First-principles data

1. SrMg11Ni (C2/m, no. 12): r2SCAN ΔEf -0.02 eV/atom
2. PbMgZnF6 (P-31c, no. 163): r2SCAN average electron effective mass 0.64 m0
3. SrAg2O4 (I4_1/a, no. 88): HSE06 theoretical band gap 2.47 eV
4. Ba2NdInS5 (Cmc2_1, no. 36): r2SCAN+rVV10 electron effective mass along [100] 0.21 m0, effective electron mass in the c direction 0.39 m0, effective mass of electrons along the crystallographic b axis 0.66 m0
5. Sc4GeTe2S (P2/m, no. 10): r2SCAN Sc-3d N(EF) per eV per Sc atom 0.71, Ge-4s N(EF) per eV per Ge atom 0.004, Ge-4p N(EF) per eV per Ge atom 0.077, Te-5s N(EF) per eV per Te atom 0.004, Te-5p N(EF) per eV per Te atom 0.072, S-3p N(EF) per eV per S atom 0.035
6. Sc2NiIrGa4 (Amm2, no. 38): r2SCAN Fermi-level density of states g(EF) in the presence of SOC 0.50 per eV per atom
7. thorium tetraboride (P4/mbm, no. 127): r2SCAN (remark: metallic, and in good metals electrons carry most of the heat) electronic thermal conductivity from the Wiedemann–Franz law at room temperature 75 W/m·K, bulk/shear modulus ratio 1.09, longitudinal speed of sound 7.34 km s⁻¹, shear sound velocity 4.71 km s⁻¹, average sound speed v_avg 5.18 km s⁻¹, θD 696 K, κ_min 1.9 W/m·K
8. InMoOF2 (P4/mmm): r2SCAN+U atomic volume 14.9 A^3/atom
9. Gd2Co12P7 (P-6, no. 174): r2SCAN net magnetization 1.08 T, spin polarization at EF 76 %
10. ScTaNi2Pt4 (Pmm2, no. 25): r2SCAN occupation n_3d per Sc atom 1.9, scandium 3d band centre (filled states only, Fermi level at zero) -2.87 eV, occupation n_5d per Ta atom 3.9, tantalum 5d band centre (filled states only, Fermi level at zero) -3.39 eV, occupation n_3d per Ni atom 8.8, nickel 3d band centre (filled states only, Fermi level at zero) -1.68 eV
11. Sr4RhBi (C2/c, no. 15): r2SCAN ΔEf -0.54 eV/atom
12. RhPd3Sb2 (C2/m, no. 12): r2SCAN ε2 at 3 eV excluding the intraband (Drude) term 11, ε2 at 5 eV excluding the intraband (Drude) term 7.1
13. Ba4TiAs4 (P-43n): r2SCAN+rVV10 average electron effective mass 1.60 m0
14. Y2CoRhAl4 (Amm2): r2SCAN reflectance at 450 nm 52 %, reflectance at 550 nm 52 %, reflectance at 633 nm 53 %, reflectance at 650 nm 54 %
15. La3ZnSn3 (C2/m, no. 12): r2SCAN occupation n_5s per Sn atom 1.4, tin 5s band centre (filled states only, Fermi level at zero) -7.35 eV, occupation n_5p per Sn atom 2.9, tin 5p band centre (filled states only, Fermi level at zero) -2.10 eV
16. Hf6CoSn2 (P-62m): r2SCAN ε2 at 3 eV excluding the intraband (Drude) term 12, ε2 at 5 eV excluding the intraband (Drude) term 10